Q: What does DFT-LDA give for Cd2HgSTe2 in Imm2 (-1.6% uniaxial strain along [001])?
A: The energy relative to the unstrained cell is 0.584 meV/atom and the uniaxial stress, positive in tension is -0.380 GPa.

Q: What does DFT (PBEsol) give for PdAuSn₈ in No. 21 (+0.8% (010) biaxial strain) (remark: doubtful)?
A: The energy relative to the unstrained cell is 0.881 meV/atom.

Q: What does DFT (PBEsol) give for Al₂PAs in No. 8 (+1% [100] uniaxial strain)?
A: The energy relative to the unstrained cell is 0.861 meV/atom and the uniaxial stress, positive in tension is 1.294 GPa.

Q: What does DFT (PBE) give for an isolated sheet of PbO (under an in-plane biaxial strain of +1%)?
A: The energy relative to the unstrained cell is 0.907 meV/atom and the mean in-plane stress, positive in tension is 0.502 N/m.

Task: estimate the SevenNet-l3i5 (machine-learned potential) result for Fe₂Co₇Ni in No. 156 (+1.5% (0001) biaxial strain).
Answer: energy relative to the unstrained cell 7.355 meV/atom and mean in-plane stress, positive in tension 7.064 GPa

Task: estimate the DFT (PBE) result for Ga3AlP2As2 in Pmm2 (+2% uniaxial strain along [001], other dimensions held).
Answer: energy relative to the unstrained cell 2.865 meV/atom and uniaxial stress, positive in tension 2.202 GPa

Task: estimate the SevenNet-0 (machine-learned potential) result for FeNiO₂ in No. 156 (-1.2% (0001) biaxial strain).
Answer: energy relative to the unstrained cell 2.275 meV/atom and mean in-plane stress, positive in tension -2.954 GPa

Q: What does PET-OMat-S (machine-learned potential) give for Ir₂Al₉ in No. 14 (uniaxial ε_[001] = -3.6%, ε⊥ = 0)?
A: The energy relative to the unstrained cell is 14.32 meV/atom and the uniaxial stress, positive in tension is -7.965 GPa.

Q: What does MACE-MPA-0 (machine-learned potential) give for Mn₆InGaN₂ in No. 123 (-4.5% (001) biaxial strain)?
A: The energy relative to the unstrained cell is 40.36 meV/atom and the mean in-plane stress, positive in tension is -14.00 GPa.

Q: What does PET-OMAD-S (machine-learned potential) give for Li₂PtF₆ in No. 136 (+1% (001) biaxial strain)?
A: The energy relative to the unstrained cell is 0.667 meV/atom and the mean in-plane stress, positive in tension is 0.950 GPa.

Task: estimate the DFT-LDA result for cubic perovskite CsCdF₃ (+3% (111) biaxial strain).
Answer: energy relative to the unstrained cell 9.172 meV/atom and mean in-plane stress, positive in tension 2.853 GPa

Q: What does PET-MAD-S 1.6 (machine-learned potential) give for NbTi₂Si₂Ge in No. 10 (+4.5% (001) biaxial strain)?
A: The energy relative to the unstrained cell is 41.51 meV/atom and the mean in-plane stress, positive in tension is 9.370 GPa.

Task: estimate the MACE-MPA-0 (machine-learned potential) result for B₄P₂AsSb in No. 25 (-1% [001] uniaxial strain).
Answer: energy relative to the unstrained cell 0.622 meV/atom and uniaxial stress, positive in tension -1.409 GPa

Q: What does DFT (PBEsol) give for ZrNF in No. 216 (-1% [001] uniaxial strain)?
A: The energy relative to the unstrained cell is 1.580 meV/atom and the uniaxial stress, positive in tension is -4.042 GPa.

Q: What does DFT-LDA give for galena (PbS) (uniaxial ε_[001] = +1.5%, ε⊥ = 0)?
A: The energy relative to the unstrained cell is 2.726 meV/atom and the uniaxial stress, positive in tension is 2.292 GPa.

Q: What does PET-MAD-S 1.6 (machine-learned potential) give for tetragonal WSi₂ in No. 139 (-3.6% [001] uniaxial strain)?
A: The energy relative to the unstrained cell is 27.32 meV/atom and the uniaxial stress, positive in tension is -18.90 GPa.

Task: estimate the DFT (r2SCAN) result for InGaSeTe in Fmmm (+2.25% biaxial strain in the (001) plane).
Answer: energy relative to the unstrained cell 4.835 meV/atom and mean in-plane stress, positive in tension 1.206 GPa

Q: What does DFT (PBEsol) give for ZrCd2 in I4/mmm (-3% biaxial strain in the (001) plane) (remark: doubtful)?
A: The energy relative to the unstrained cell is 12.41 meV/atom.

Task: estimate the DFT (PBE) result for chalcopyrite CuGaSe₂ in No. 122 (+0.5% (001) biaxial strain).
Answer: energy relative to the unstrained cell 0.266 meV/atom and mean in-plane stress, positive in tension 0.379 GPa

Q: What does DFT (PBE) give for Sn₂Si₆C₇Ge in No. 156 (+2.4% (0001) biaxial strain) (remark: doubtful)?
A: The energy relative to the unstrained cell is 14.10 meV/atom.

Task: estimate the PET-OMAD-S (machine-learned potential) result for Zr₃Si₃N₈ in No. 146 (+2.4% (0001) biaxial strain).
Answer: energy relative to the unstrained cell 9.941 meV/atom and mean in-plane stress, positive in tension 5.576 GPa

Q: What does MACE-MPA-0 (machine-learned potential) give for Al2AsSb in Pmn21 (-3% uniaxial strain along [010])?
A: The energy relative to the unstrained cell is 6.221 meV/atom and the uniaxial stress, positive in tension is -2.540 GPa.

Task: estimate the PET-MAD-S 1.6 (machine-learned potential) result for ZrTiN2 in R-3m (+0.8% biaxial strain in the (0001) plane).
Answer: energy relative to the unstrained cell 1.681 meV/atom and mean in-plane stress, positive in tension 3.055 GPa

Task: estimate the rev-vdW-DF2 result for HfO2 in P42/nmc (+4.5% biaxial strain in the (001) plane).
Answer: energy relative to the unstrained cell 77.78 meV/atom and mean in-plane stress, positive in tension 23.49 GPa

Task: estimate the DFT (PBEsol) result for an isolated sheet of HfTiS₂Se₂ (under an in-plane biaxial strain of +0.8%).
Answer: energy relative to the unstrained cell 1.290 meV/atom and mean in-plane stress, positive in tension 0.617 N/m

Q: What does DFT-LDA give for cubic Rb₃Bi (uniaxial ε_[111] = +1.5%, ε⊥ = 0)?
A: The energy relative to the unstrained cell is 0.980 meV/atom and the uniaxial stress, positive in tension is 0.455 GPa.

Task: estimate the PET-OMat-S (machine-learned potential) result for SnZn₃Hf₄O₁₂ in No. 204 (+0.8% [110] uniaxial strain).
Answer: energy relative to the unstrained cell 0.472 meV/atom and uniaxial stress, positive in tension 1.532 GPa

Task: estimate the MACE-MPA-0 (machine-learned potential) result for clinopyroxene CaCoSi₂O₆ (-1% [010] uniaxial strain).
Answer: energy relative to the unstrained cell 0.410 meV/atom and uniaxial stress, positive in tension -1.125 GPa

Q: What does PET-OMat-S (machine-learned potential) give for SrPd₂As₂ in No. 139 ((001)-plane biaxial strain: +3%, cell clamped out of plane)?
A: The energy relative to the unstrained cell is 17.58 meV/atom and the mean in-plane stress, positive in tension is 4.278 GPa.

Q: What does MACE-MPA-0 (machine-learned potential) give for HfTiSi₄ in No. 22 (+1% [001] uniaxial strain)?
A: The energy relative to the unstrained cell is 1.497 meV/atom and the uniaxial stress, positive in tension is 3.136 GPa.

Task: estimate the DFT (PBE) result for Li5TaO5 in C2/m (-1.6% uniaxial strain along [100]).
Answer: energy relative to the unstrained cell 1.340 meV/atom and uniaxial stress, positive in tension -2.363 GPa

Q: What does PET-OMAD-S (machine-learned potential) give for TaNbN₂ in No. 187 (-1% (0001) biaxial strain)?
A: The energy relative to the unstrained cell is 4.044 meV/atom and the mean in-plane stress, positive in tension is -6.352 GPa.